{"compound": "antiperovskite Sr₃PbO", "system": "neutral oxygen monovacancy (V_O), 40-atom cell, from the pure elements", "method": "MACE-MPA-0 (machine-learned potential)", "formation energy E_f [eV]": 6.6}
{"compound": "(010)-oriented Rh2O3(II)-type In₂O₃ surface", "system": "11.2 Å film", "method": "DFT (PBE)", "E_vac − E_CBM [eV]": 6.1, "experiment": "In2O3 (Ia-3): electron affinity 4.5 eV"}
{"compound": "NaSbO₂", "space_group": "C2/c, no. 15", "method": "DFT (r2SCAN)", "effective mass of electrons [m₀]": 0.40}
{"compound": "(112̄0)-oriented FePtSi₄ surface", "space_group": "R3̄m, no. 166", "system": "3.8 Å film", "method": "DFT (PBEsol)", "remark": "doubtful", "specific surface energy [J/m^2]": 1.6}